1. Y2IrSi2 (space group C2/m), (010) surface, 6.3 Å film: hybrid DFT (HSE06) (remark: doubtful: it includes the strain energy of another functional's geometry) E_surf 1.85 J m-2
2. high-pressure clinoenstatite (MgSiO3) (space group C2/c), Ga substituting for Mg (site 1 of 2), 1 in 12: DFT (r2SCAN) net magnetic moment of the simulation cell (spin only) 1 μ_B, largest atomic spin magnetic moment 0.268 μ_B
3. AlCu3Ti2 (010) surface (space group Cmmm), 12.7-Å-thick slab: DFT (r2SCAN) net spin moment 0.26 μB per atom
4. HgBr2 (space group P-3m1), two-dimensional (2D) nanosheet, 3-layer slab: mBEEF ionization potential (IP) 7.53 eV
5. Na2Li2HfO4 (space group C2/m): DFT (r2SCAN) effective mass of electrons 0.61 m_e
6. Ca2LuSbO6 (space group R-3): DFT (PBEsol) effective mass of electrons 0.41 m_e
7. NiSi (space group Pmmn): DFT-LDA D(E) averaged from about 0.4 eV below to about 0.4 eV above EF 0.289 states/eV per atom
8. PbMgBr4 (space group P2/m), two-dimensional (2D) nanosheet, 2-layer slab: HISS effective mass of electrons 0.38 m_e
9. Cd5Sn3S8 (space group Pmm2): DFT (r2SCAN) computed band-gap energy 0.00 eV
10. TaHf2SSe5, neutral antisite S on the Se sublattice (site 2 of 5) in a sheet, 27-atom supercell: DFT-LDA (remark: doubtful) D(E) averaged from about 0.4 eV below to about 0.4 eV above EF 0.394 states/eV per atom
11. ordered Sn0.5Ge0.4375Si0.0625 (space group P1): DFT (PBEsol) D(E) averaged from about 0.4 eV below to about 0.4 eV above EF 0.137 states/eV per atom
12. Ca5Ag4Zn (space group P4/mmm): DFT (PBEsol) D(E) averaged from about 0.2 eV below to about 0.2 eV above EF 0.726 states/eV per atom, Voigt–Reuss–Hill shear modulus 15.97 GPa, aggregate Young's modulus Y (VRH) 42.44 GPa, second-order elastic constant C11 52.61 GPa, second-order elastic constant C12 39.03 GPa, second-order elastic constant C13 32.82 GPa
13. Ni2CuSb (space group Fm-3m), (110) surface, 4.2 Å film: r²SCAN+rVV10 D(E) averaged from about 0.2 eV below to about 0.2 eV above EF 0.828 states/eV per atom
14. delafossite InAgO2 (space group R-3m), substitutional Cd on the In site, on 1 of 7 sublattice sites: PET-OMat-S+D3(BJ) (machine-learned potential) energy of substitution 2.21 eV
15. Sn2Cd3MgO6 (space group Pm), neutral antisite Cd on the Sn sublattice (site 2 of 2), 24-atom supercell: HSE06+D3 average outward breathing displacement of the defect's nearest neighbours 0.164 Å, largest displacement of a host atom 0.278 Å
16. AlGaPdLa (space group R3m): PET-OMAD-S (machine-learned potential) second-order elastic constant C44 35.16 GPa, Voigt-Reuss-Hill Poisson ratio ν_VRH 0.339, longitudinal wave velocity of the polycrystalline aggregate 4.228 km s⁻¹, S-wave velocity of the polycrystalline material 2.088 km s⁻¹, θD from the mean sound velocity 253.1 K